{"compound": "Ti3TaIr2", "space_group": "Cmmm", "method": "PET-OMAD-S (machine-learned potential)", "shear modulus (Hill average) [GPa]": 67.35, "Young's modulus (Hill average) [GPa]": 181.3, "Poisson's ratio (Hill average)": 0.346, "longitudinal speed of sound in a polycrystal [km/s]": 4.689, "transverse speed of sound in a polycrystal [km/s]": 2.277, "elastic Debye temperature [K]": 308.2}
{"compound": "CsYCdCl6", "space_group": "P312", "method": "HSE06 hybrid DFT", "mean electron effective mass [m_e]": 0.71}
{"compound": "AuPd2Sn", "space_group": "Fm-3m", "method": "HSE06 hybrid DFT", "density of states within about 0.2 eV of the Fermi level [states/eV per atom]": 0.305, "mean Fermi velocity [10⁵ m/s]": 11.97}
{"compound": "RuTi4W", "space_group": "P4/mmm", "method": "MACE-MPA-0 (machine-learned potential)", "elastic constant C44 [GPa]": 38.09, "Poisson's ratio (Hill average)": 0.357, "longitudinal speed of sound in a polycrystal [km/s]": 5.001, "transverse speed of sound in a polycrystal [km/s]": 2.355, "elastic Debye temperature [K]": 314.2}
{"compound": "In5Sr", "space_group": "P6/mmm", "method": "mBEEF", "formation energy [eV/atom]": -0.31}
{"compound": "ordered Sc0.5In0.5N", "space_group": "P3m1", "method": "DFT-LDA", "mean electron effective mass [m_e]": 0.22}
{"compound": "CuLa2LiO2S2", "space_group": "P-4m2", "system": "(100)-plane biaxial strain: +1.6%", "method": "AM05", "mean electronic relative permittivity": 6.403, "long-wavelength refractive index (mean over directions)": 2.530}
{"compound": "Al2GaGeLa2", "space_group": "P-6m2", "method": "DFT (PBEsol)", "volume [Å³/atom]": 23.3}
{"compound": "HfPtS4", "space_group": "P-3m1", "system": "(0001)-plane biaxial strain: +2%, cell clamped out of plane", "method": "HSE06+D3", "computed band gap [eV]": 1.60}
{"compound": "ordered Cd0.5Zn0.5S", "space_group": "P63mc", "method": "WC", "formation energy [eV/atom]": -0.70}
{"compound": "CHf3MoN3", "space_group": "Pm-3m", "method": "DFT (PBEsol)", "density of states within about 0.2 eV of the Fermi level [states/eV per atom]": 0.460, "spin polarisation near the Fermi level [%]": 10.60, "shear modulus (Hill average) [GPa]": 164.4, "Young's modulus (Hill average) [GPa]": 413.6, "elastic constant C11 [GPa]": 586.8, "elastic constant C12 [GPa]": 133.6}
{"compound": "BaNi2Si2", "space_group": "C2/m", "method": "DFT (PBEsol)", "longitudinal speed of sound in a polycrystal [km/s]": 4.807, "transverse speed of sound in a polycrystal [km/s]": 2.794, "elastic Debye temperature [K]": 345.6}
{"compound": "STe2Ti", "space_group": "P21/m", "method": "BEEF-vdW", "density of states within about 0.4 eV of the Fermi level [states/eV per atom]": 0.307, "energy of mixing from TiS3 and TiTe3 in the P21/m structure [meV/atom]": 8.327}
{"compound": "Au2Sc3Zn3", "space_group": "P-62m", "method": "PET-OMAD-S (machine-learned potential)", "bulk modulus [GPa]": 91}
{"compound": "stannite Cu2HgSiTe4", "method": "DFT-LDA", "remark": "without LO-TO splitting", "highest zone-center phonon frequency [cm-1]": 353}
{"compound": "β-tellurium trioxide", "system": "P = 4 GPa", "method": "DFT (PBEsol)", "elastic constant C44 [GPa]": 172.1, "Poisson's ratio (Hill average)": 0.158, "longitudinal speed of sound in a polycrystal [km/s]": 6.325, "transverse speed of sound in a polycrystal [km/s]": 4.031, "elastic Debye temperature [K]": 589.0}
{"compound": "D019 Co3W", "space_group": "P63/mmc", "system": "(10-10)-plane biaxial strain: +3%, cell clamped out of plane", "method": "DFT (PBEsol)", "lowest optical phonon at the zone centre (negative if imaginary) [cm⁻¹]": 94.22}
{"compound": "Cd2MgTe4Zn", "space_group": "Amm2", "method": "HSE06 hybrid DFT", "computed band gap [eV]": 1.90}
{"compound": "V3W2Al", "space_group": "P4/mmm", "method": "PET-OMat-S (machine-learned potential)", "shear modulus (Hill average) [GPa]": 75.82, "Young's modulus (Hill average) [GPa]": 200.8, "elastic constant C11 [GPa]": 305.3, "elastic constant C12 [GPa]": 151.9, "elastic constant C13 [GPa]": 131.6, "elastic constant C33 [GPa]": 278.8}
{"compound": "AgIn2Zr", "space_group": "P4/mmm", "method": "rev-vdW-DF2", "lowest optical phonon at the zone centre (negative if imaginary) [cm⁻¹]": 90.60}
{"compound": "KPSeTe", "space_group": "Cc", "method": "r2SCAN meta-GGA", "mean electronic relative permittivity": 5.015, "long-wavelength refractive index (mean over directions)": 2.239}
{"compound": "ordered ZrSi0.25Ge0.75", "space_group": "Pm", "method": "PET-MAD-S 1.6 (machine-learned potential)", "formation energy [eV/atom]": -0.90}
{"compound": "AlCuO8W2", "space_group": "C2/c", "method": "HSEsol", "computed band gap [eV]": 2.16}
{"compound": "AgAuMg6", "space_group": "I4/mmm", "method": "DFT (PBEsol)", "formation energy [eV/atom]": -0.22}